DFT results

1. CsVSSe2 (P-1), (010) surface, 13.1 Å film: r²SCAN ⟨dNN⟩ 2.536 Å, film thickness measured between the outermost atomic centers 12.17 Å, minimum nearest-neighbour distance 2.196 Å
2. Mn4Co3Ni (I4/mmm), (100) surface, 6.0 Å film: r²SCAN ⟨dNN⟩ 2.460 Å, film thickness measured between the outermost atomic centers 4.148 Å, minimum nearest-neighbour distance 2.448 Å
3. La₄PdZn(101) surface (P4/mcc), slab thickness = 9.3 Å: PBEsol ⟨dNN⟩ 2.961 Å, film thickness measured between the outermost atomic centers 7.847 Å, minimum nearest-neighbour distance 2.838 Å
4. rock-salt ScSe (Fm-3m), (110) surface, 3.8 Å film: r²SCAN ⟨dNN⟩ 2.579 Å, film thickness measured between the outermost atomic centers 2.432 Å, minimum nearest-neighbour distance 2.579 Å
5. InBN₂(110) surface (I-42d), slab thickness = 7.9 Å: HSE06 ⟨dNN⟩ 1.686 Å, film thickness measured between the outermost atomic centers 6.937 Å, minimum nearest-neighbour distance 1.456 Å
6. MgY2Ag, (110) film, about 10 Å thick, with Cu for the outermost Ag: PBEsol ⟨dNN⟩ 2.979 Å, distance between the outermost atomic planes 7.960 Å, first-neighbor distance from a substitutional site to the film's host atoms 2.808 Å
7. Ir₄Ni₅(110) surface (I4/mmm), slab thickness = 5.5 Å: r²SCAN ⟨dNN⟩ 2.526 Å, film thickness measured between the outermost atomic centers 3.530 Å, minimum nearest-neighbour distance 2.524 Å
8. half-Heusler TmPtSb(110) surface, slab thickness = 4.6 Å: PBEsol ⟨dNN⟩ 2.673 Å, film thickness measured between the outermost atomic centers 2.598 Å, minimum nearest-neighbour distance 2.670 Å
9. CuZnGaSe₃(010) surface (Cm), slab thickness = 7.9 Å: HSE06 ⟨dNN⟩ 2.381 Å, film thickness measured between the outermost atomic centers 6.575 Å, minimum nearest-neighbour distance 2.333 Å
10. Ca₂In(010) surface (Pnma), slab thickness = 8.0 Å: PBEsol ⟨dNN⟩ 3.193 Å, film thickness measured between the outermost atomic centers 5.621 Å, minimum nearest-neighbour distance 3.121 Å
11. Sc₂TiZn₆(10-10) surface (P6/mmm), slab thickness = 6.4 Å: r²SCAN ⟨dNN⟩ 2.609 Å, film thickness measured between the outermost atomic centers 4.286 Å, minimum nearest-neighbour distance 2.469 Å
12. VRu₂Zn(110) surface (Fm-3m), slab thickness = 8.4 Å: r²SCAN ⟨dNN⟩ 2.467 Å, film thickness measured between the outermost atomic centers 6.988 Å, minimum nearest-neighbour distance 2.402 Å